Mn2Ga2Ge [P-3m1] by SevenNet-0 (machine-learned potential) (remark: without LO-TO splitting) → ω_max(Γ) 233 cm-1
Ag2Al2SSe3 [#5], +3.6% [100] uniaxial strain by HSE12 → calculated energy gap 2.8 eV